DFT results

## Rh3Cu5 [R-3m], neutral Cu vacancy (site 3 of 3), 32-atom cell
r²SCAN results
average outward movement of the atoms coordinating the defect site: -0.021 Å
maximum atomic displacement in the host lattice: 0.025 Å

## ScNaP2S6 [Fdd2]
SCAN0 results
calculated max. energy gap near EF: 4.753 eV
calculated occupied-unoccupied gap: 4.753 eV

## NbSi7C8 [P-4m2], neutral Nb vacancy, 64-atom cell, from the pure elements
GGA-PBEsol results
formation enthalpy: 3.0 eV

## rhombohedral molybdenum diboride, Zn at the Mo position, 1 in 8
HSE results
near-Fermi-level density of states (DOS, window half-width ≈ 0.4 eV): 0.176 states/eV per atom

## Cr2MnTeO8 [Cmmm], (010) surface, 9.6 Å film
MS0 results
remark: not the ground state
E_vac − EF: 6.5 eV

## CoIrTa [P63/mmc], (10-10) surface, 14.6 Å film
GGA-PBEsol results
E_vac − EF: 3.9 eV

## copper(I) tetrathiophosphate [I-42m], Si at the P position, 1 in 4
r²SCAN results
lattice parameter a: 5.184 Å
cell length c: 10.24 Å
average bond length at the dopant site (4 nearest neighbors): 2.137 Å
relative change in volume per atom: 0.420 %

## Al4Co5Ge [P4/mmm], Fe at the Co position (site 2 of 3), 1 in 20
GGA-PBEsol results
lattice parameter a: 2.838 Å
cell length c: 14.10 Å
average bond length at the dopant site (8 nearest neighbors): 2.434 Å
relative change in volume per atom: -0.003 %

## Ti2MnFePt2Al2 [P-4m2], Co substituting for Fe, 1 in 4
PBEsol+DMFT results
largest paramagnetic-state d-shell local moment at long times: 1.075 μ_B
largest instantaneous d-shell magnetic moment: 1.883 μ_B

## AgAuMn [I4mm]
GGA-PBEsol results
near-Fermi-level density of states (DOS, window half-width ≈ 0.2 eV): 0.316 states/eV per atom
Fermi velocity averaged over the Fermi surface: 7.674 10⁵ m/s
spin polarization ratio near the Fermi energy: -5.82 %
elastic stiffness coefficient c11: 140.1 GPa
elastic stiffness coefficient c12: 142.9 GPa
elastic stiffness coefficient c13: 112.8 GPa

## CoZrSi [P21/m]
GGA-PBEsol results
remark: without LO-TO splitting
maximum zone-center phonon frequency (no LO-TO splitting): 428 cm-1

## InNaK2Sb2 [Cmce], neutral In vacancy, 24-atom cell, from the pure elements
SevenNet-l3i5 (machine-learned potential) results
formation enthalpy: 1.4 eV